| Formula | Space group | Case | Method | net unpaired spin inside the atomic Voronoi polyhedron [electrons] |
|---|---|---|---|---|
| diamond cubic Si | Fd-3m | Sn on Si's site next to interstitial Co, charge +1, spin 1, about C2v symmetry, nucleus: Si with 4 Si at 2.35 to 2.36 Å, 4.53 Å from the atom with the most spin, mean of 4 alike | r2SCAN on HSE06 geometries | 0.010 |